Computed values

formula	space group	theory	volumetric mass density [g/cc]	DOS at the Fermi level [per eV per atom]
KPt2B2	I4/mmm	PBEsol	8.62	0.39